Calculated properties

Q: What does rSCAN give for a neutral W vacancy in W2MoSi6 (C222) (36-atom cell, from the pure elements) (remark: doubtful: it includes the strain energy of another functional's geometry)?
A: The E_form is 2.48 eV.

Q: What does DFT (PBE) give for the Ga3P2As (100) surface (I-4m2) (thickness t = 5.8 Å)?
A: The ionization potential (IP) is 5.19 eV.

Task: estimate the PBEsol+D3(BJ) result for the Ag4SeTe (010) surface (Pc) (thickness t = 4.3 Å).
Answer: calculated bandgap energy 1.39 eV

Task: estimate the DFT (PBE) result for the Sr2ZrTiO6 (100) surface (I4/m) (thickness t = 8.4 Å).
Answer: ionization potential (IP) 6.13 eV